WC gives KMgP in P4/nmm (-4.5% biaxial strain in the (110) plane) a calculated band-gap energy of 1.92 eV.
TASK predicts that monoclinic potassium chlorostannate (+0.8% biaxial strain in the (010) plane) has a conduction-band effective mass of 1.11 mₑ.